Computed values

CuZn2AlSe4 (space group I-42m), (102) surface, slab: large / the study of adsorption in HSE06 (starting from r2SCAN's structures) / adsorption energy of CO by HSE06: -0.52 eV
ArXe35 (space group P-6m2), (10-10) surface / r2SCAN+rVV10 / surface energy: 0.1 J/m²
NiAl6TiO12 (space group P-1, triclinic), (010) facet / r²SCAN / surface energy: 1.7 J/m²
Er2Zr3Sn4 (space group P21/c, monoclinic) / r²SCAN (remark: 4f moments left out) / net magnetic moment: 0.0 μB per atom
Al2PI2Br (space group I-4, tetragonal), Te_I center / the study of a defect (r2SCAN, along one configuration coordinate) / width of the defect's emission band at half its height, at 300 K: 0.35 eV / defect's Huang-Rhys factor: 11.0
Al3Cr4TiO12 (space group R-3, rhombohedral) / r²SCAN / density: 4.70 g/cm³ / energy above competing phases: 42 meV/atom / cohesive energy: 5.99 eV/atom
Ti2Nb3O7(PO4)3 (space group P2/c, monoclinic) / HSE06 / calculated least direct gap: 4.12 eV
BeAl35C26As (space group Cm) / r²SCAN / volume: 12 Å³ per atom
AcNbO4 (space group P21/c, monoclinic), (120) facet / r2SCAN+rVV10 / surface energy: 0.9 J/m²
rutile vanadium dioxide (space group P42/mnm, tetragonal) / r²SCAN / shear modulus: 121 GPa / Young's modulus: 312 GPa
YAl7N8 (space group Pmc21, orthorhombic), Be_Al center / derived from HSE06, and from the study of a defect (r2SCAN, against HSE06's band edges) / distance of the dopant's acceptor level from the nearer band edge: 1.47 eV
NiAs-type scandium monotelluride / r2SCAN+rVV10 / formation energy: -1.4 eV per atom
YNi4Ge (space group Cmmm, orthorhombic) / r²SCAN / volume: 14 Å³ per atom
Ti6C5O (space group P4/mmm) / r²SCAN / net magnetic moment: 0.0 μB per atom
GeMo2O6 (space group Pbcn), (310) surface / r²SCAN / ionization potential: 5.6 eV
Sr5Si2N6 (space group C2/m, monoclinic), (11-1) facet / r²SCAN / surface energy: 0.8 J/m²
Hf5Ru8Pt15B4 (space group P-6m2, hexagonal) / r²SCAN / calculated band gap: 0.0 eV
B4As3P (space group Pmn21, orthorhombic) / r²SCAN / formation energy: -0.2 eV per atom
Cd3(OH)BrCl4 (space group R-3m, rhombohedral) / HSE06+D3 / calculated least direct gap: 2.20 eV / calculated band gap with spin-orbit coupling: 2.18 eV / density: 4.49 g/cm³ / energy above competing phases: 48 meV/atom
MnFeCo3Si (space group P3m1, trigonal) / r²SCAN / calculated band gap: 0.0 eV
Ca3Al2As4 (space group Pnnm) / r2SCAN+rVV10 / formation energy: -1.2 eV per atom
BaSr3Mn2Ti2O12 (space group Pmmm, orthorhombic), neutral Va_O center / r²SCAN / change of the net moment by a vacancy: 0.00 μB
HfAuAl (space group F-43m, cubic) / r²SCAN / bulk modulus: 135 GPa
CsCu2NbSe2S2 (space group Ama2, orthorhombic) / r2SCAN+rVV10 / formation energy: -1.0 eV per atom